Relaxed structures from a DFT study of Re on Si's site in SiC (P63mc); 4H polytype, on the quasi-cubic site of Si

They can include metastable forms, forms that only their symmetry keeps from distorting, and reference structures, such as a clean host or a free molecule. Many lattices were held, and may come from another functional. Learned potentials proposed many of the starting structures, and made any amorphous part.

A supercell with the defect (80 C, 1 Re and 79 Si atoms, charge +1, net moment 2 μB), relaxed in HSE06:
160
Lattice="-6.1558 10.6622 0 7.6948 -2.6655 -10.0772 -12.3116 -5.3311 0" pbc="T T T"
Si -0.051 -5.344 -10.068
Si 1.529 -2.62 -10.066
Si 4.633 -2.619 -10.068
Si 0.005 0.002 -10.075
Si -4.652 2.627 -10.068
Si -1.504 2.633 -10.066
Si 0.049 5.32 -10.068
C -6.156 -5.328 -8.187
C -3.081 -5.33 -8.187
C -7.694 -2.666 -8.187
C -4.616 -2.664 -8.188
C -1.539 -2.665 -8.188
C 1.537 -2.659 -8.185
C 4.62 -2.66 -8.186
C -9.231 0 -8.188
C -6.156 -0.002 -8.187
C -3.077 0.001 -8.188
C 0.001 0.001 -8.187
C 3.078 0.001 -8.188
C -10.773 2.666 -8.189
C -7.696 2.665 -8.189
C -4.621 2.66 -8.186
C -1.534 2.662 -8.185
C 1.54 2.666 -8.188
C -6.163 5.331 -8.186
C 0.007 5.331 -8.185
C -3.078 5.332 -8.138
Si -4.619 -6.22 -7.558
Si -6.155 -3.552 -7.558
Si -3.081 -3.554 -7.559
Si -0.004 -3.552 -7.557
Si -7.695 -0.891 -7.558
Si -4.618 -0.89 -7.559
Si -1.539 -0.888 -7.559
Si 1.538 -0.881 -7.552
Si 4.618 -0.88 -7.555
Si -9.235 1.775 -7.557
Si -6.163 1.771 -7.556
Si -3.078 1.773 -7.557
Si 0.006 1.773 -7.552
Si 3.078 1.777 -7.558
Si -7.704 4.439 -7.556
Si 1.548 4.44 -7.553
Si 0.004 7.111 -7.555
Si -4.644 4.427 -7.54
Si -1.512 4.428 -7.541
Si -3.078 7.139 -7.54
C -7.698 -6.22 -5.663
C -9.237 -3.556 -5.664
C -6.157 -3.554 -5.659
C -3.079 -3.554 -5.66
C -10.772 -0.889 -5.66
C -7.696 -0.889 -5.663
C -4.617 -0.888 -5.66
C -1.539 -0.888 -5.664
C 1.537 -0.888 -5.66
C -12.313 1.777 -5.662
C -9.235 1.777 -5.662
C -6.158 1.778 -5.664
C -3.079 1.78 -5.665
C -0.001 1.776 -5.661
C -10.775 4.442 -5.664
C -7.695 4.441 -5.664
C -4.621 4.44 -5.657
C -1.536 4.442 -5.655
C -6.154 7.106 -5.665
C -3.078 7.111 -5.656
Si -6.159 -5.333 -5.048
Si -7.7 -2.666 -5.048
Si -4.617 -2.665 -5.044
Si -1.535 -2.665 -5.049
Si -12.307 0.002 -5.035
Si -9.233 0.001 -5.04
Si -6.158 0.004 -5.048
Si -3.076 0.004 -5.049
Si 0 0.001 -5.039
Si 3.077 0.001 -5.039
Si -13.848 2.668 -5.036
Si -10.772 2.666 -5.04
Si -7.696 2.665 -5.041
Si -4.618 2.663 -5.037
Si -1.537 2.664 -5.036
Si 1.538 2.666 -5.039
Si -9.232 5.328 -5.048
Si -6.159 5.332 -5.038
Si -3.077 5.332 -5.038
Si -4.618 8 -5.036
C -7.705 -2.669 -3.157
C -6.157 0.008 -3.158
C -3.075 0.01 -3.158
C -7.693 2.666 -3.152
C -12.319 5.323 -3.157
C -9.226 5.324 -3.158
C -6.155 5.33 -3.15
C -3.078 5.33 -3.151
C -7.684 7.993 -3.158
C -9.235 -5.333 -3.149
C -10.776 -2.667 -3.15
C -4.617 -2.666 -3.126
C -12.311 0 -3.148
C -9.234 0 -3.149
C 0 -0.001 -3.148
C -13.851 2.662 -3.149
C -10.772 2.664 -3.149
C -4.617 2.665 -3.15
C -1.539 2.667 -3.15
C -4.614 7.995 -3.15
Si -6.181 -1.762 -2.561
Si -3.05 -1.761 -2.56
Si -10.772 6.188 -2.56
Si -10.772 -4.442 -2.52
Si -7.698 -4.445 -2.525
Si -12.312 -1.776 -2.52
Si -9.242 -1.776 -2.524
Si -13.85 0.886 -2.52
Si -10.773 0.888 -2.52
Si -7.698 0.893 -2.525
Si -4.616 0.892 -2.525
Si -1.533 0.895 -2.522
Si -12.313 3.546 -2.522
Si -9.231 3.548 -2.525
Si -15.387 3.552 -2.521
Si -6.155 3.554 -2.522
Si -3.077 3.555 -2.52
Si -7.69 6.218 -2.525
Si -4.614 6.219 -2.52
Si -6.147 8.886 -2.523
C -6.246 -1.723 -0.656
C -10.77 6.113 -0.656
C -9.141 8.938 -0.656
C -10.772 -4.441 -0.624
C -12.312 -1.773 -0.624
C -9.251 -1.775 -0.626
C -13.851 0.884 -0.624
C -10.774 0.888 -0.623
C -7.705 0.898 -0.627
C -4.615 0.894 -0.625
C -1.527 0.904 -0.625
C -12.317 3.537 -0.626
C -9.23 3.539 -0.627
C -15.384 3.552 -0.624
C -6.154 3.554 -0.624
C -3.077 3.556 -0.624
C -13.853 6.216 -0.625
C -7.688 6.217 -0.625
C -4.613 6.219 -0.624
C -6.135 8.888 -0.625
Re -10.774 7.994 -0.055
Si -12.307 -5.329 0
Si -13.848 -2.655 0
Si -10.786 -2.667 -0.001
Si -12.313 0 -0.001
Si -9.241 0.001 0
Si -16.916 2.662 0
Si -13.856 2.654 0
Si -10.774 2.658 0
Si -4.615 2.674 -0.001
Si -15.397 5.325 -0.001
Si -6.146 5.327 -0.001
Si -3.077 5.329 -0.001
